Q: What does HSE06 on r2SCAN geometries give for an In atom (bonded to 5 O; 3.97 Å from the defect) at interstitial H (charge -1; as a hydroxyl; nearest metals Ga at 2.5 Å, In at 2.6 Å, In at 2.9 Å, Ga at 2.9 Å and In at 3.0 Å) in amorphous InGaZnO4 of low density (5.24 g/cm³) (remark: such values missed their lab check, which had only other elements; a learned potential made the glass; metals trap two of the electrons, and in HSE06 such forms are almost never as stable as charge +1; includes a lasting rearrangement of the glass)?
A: The C_Q(¹¹⁵In) is 168 MHz.

Q: What does r2SCAN+rVV10 give for MoOCl4 adsorbed on a full inhibitor layer of bis(dimethylamino)dimethylsilane (bound by SiMe2(NMe2)2 + H* → SiC4H12N* + C2H7N; 2.1 per nm²) on amorphous SiO2 with 4.1 OH/nm² (A = 1.45 nm² per cell) (remark: not checked against measurements; one patch of a glass that a learned potential made; the adsorbed precursor is ionized, so this holds only at about one per cell; the slab has a lower form)?
A: The non-dissociative adsorption energy (negative if bound) is -0.87 eV.